Calculations on trigonal Na8Li25F33 (P-3m1) with r²SCAN+rVV10 yield a ΔEf of -3.12 eV per atom. With r²SCAN+rVV10, we obtain for cubic Th3Sb4 (I-43d) a ΔEf of -1.11 eV per atom. With HSE06, we obtain for monoclinic Li3SbO4 (lithium orthoantimonate) (P2/c) a ΔEf of -1.89 eV per atom. Calculations on orthorhombic Na2PbI4 (Cmmm) with r²SCAN+rVV10 yield a ΔEf of -1.15 eV per atom. With r2SCAN, we obtain for monoclinic CaGa4 (C2/m) a ΔEf of -0.42 eV per atom. Calculations on ScMgPtAu (F-43m) with r2SCAN yield a ΔEf of -0.94 eV per atom. Calculations on MgTlBi (P4/nmm) with r²SCAN+rVV10 yield a ΔEf of -0.20 eV per atom. With r²SCAN+U, we obtain for monoclinic Fe4SiO5(PO4)F (C2) a ΔEf of -2.21 eV per atom. With vdW-DF3-opt2, we obtain for CuSiO3 (Pmma) a ΔEf of -1.95 eV per atom. Calculations on cubic Cs2LiFe(CN)6 (Fm-3m) with r²SCAN+rVV10 yield a ΔEf of -0.21 eV per atom. Calculations on tetragonal BaZn2Sb2 (I4/mmm) with r2SCAN yield a ΔEf of -0.62 eV per atom. Calculations on cubic Cr3Ir (Pm-3n) with PBE yield a ΔEf of -0.07 eV per atom. Calculations on hexagonal CsRuO3 (P-6m2) with r²SCAN+rVV10 yield a ΔEf of -1.39 eV per atom. With r²SCAN+rVV10, we obtain for SrICl (P-62m) a ΔEf of -2.44 eV per atom. With HSE06, we obtain for tetragonal Th2N2Te (I4/mmm) a ΔEf of -1.98 eV per atom. With r2SCAN, we obtain for orthorhombic CaFe6P4 (Amm2) a ΔEf of -0.44 eV per atom. With r²SCAN+U, we obtain for tetragonal CrVO5 (P4/n) a ΔEf of -2.01 eV per atom. With r2SCAN, we obtain for hexagonal LiYBr2 (P63/mmc) a ΔEf of -1.44 eV per atom. Calculations on monoclinic Hf4Co2In4Sn (P2/m) with r2SCAN yield a ΔEf of -0.34 eV per atom. Calculations on monoclinic NaNi(SO4)F (C2/c) with r²SCAN+U yield a ΔEf of -1.92 eV per atom. Calculations on Cs2Pb2S3 (Cm) with r2SCAN yield a ΔEf of -0.95 eV per atom. Experiment gives NbF5 (C2/m) a formation enthalpy of -1814.7 kJ/mol (298 K). With r2SCAN, we obtain for NbF5 (C2/c) a ΔEf of -3.34 eV per atom. Calculations on rhombohedral K2PtIr2Te6 (R-3) (spin-unpolarized) with r²SCAN+rVV10 yield a ΔEf of -0.58 eV per atom. With PBE0, we obtain for monoclinic Ca4Zr3Sb2F30 (C2/m) a ΔEf of -3.53 eV per atom. Calculations on olivine Fe2SiSe4 with r²SCAN+rVV10 yield a ΔEf of -0.38 eV per atom. Calculations on tetragonal K2Hg6S7 (P-421m) with HSEsol yield a ΔEf of -0.52 eV per atom. With r²SCAN+rVV10, we obtain for trigonal Pt2SnS6 (P-31m) a ΔEf of -0.49 eV per atom. Calculations on K3Zn2MnF9 (P4/mmm) with r²SCAN+U yield a ΔEf of -2.91 eV per atom. With r2SCAN, we obtain for triclinic Ba3MoB2O9 (P1) a ΔEf of -2.84 eV per atom. Calculations on tetragonal GdCrO4 (gadolinium chromate(V)) (I41/amd) with r²SCAN+U yield a ΔEf of -2.75 eV per atom. Calculations on monoclinic Na4Cu5O10 (C2/m) with r2SCAN yield a ΔEf of -1.01 eV per atom. Calculations on orthorhombic SiH3(NH2) (Cmc21) with r²SCAN+D4 yield a ΔEf of -0.22 eV per atom.